DFT results

We ran HSE06 on V_O near the a-La2O3/a-HfO2 interface (at a depth of 1.2 Å in amorphous HfO2 from interface 2, with 3 Hf and 1 La nearest neighbors) (remark: one site in one model; a metastable level; the glass itself may hold the carrier; a lower structure may be missing; this method missed its lab check; includes rebonding) and found that its vertical transition level relative to the a-La2O3 valence band maximum, q = +1 → +2 is 2.53 eV, its ionic relaxation energy in charge state +2 after a vertical transition from charge state +1 is 1.58 eV and its ΔQ between the relaxed geometries of charge states +2 and +1 is 11.6 amu^½ Å.